First-principles data

[r2SCAN] Ga₃Na₂Sb₃ in No. 62: r2SCAN band gap without spin-orbit coupling = 0.63 eV
[r2SCAN] K₂SnAs₂O₈ in No. 147: r2SCAN band gap without spin-orbit coupling = 3.88 eV
[r2SCAN] C₁₈H₂₈N₂O₉ in No. 5: r2SCAN band gap without spin-orbit coupling = 4.54 eV
[r2SCAN] Mg₄NCl₅ in No. 12: r2SCAN band gap without spin-orbit coupling = 4.29 eV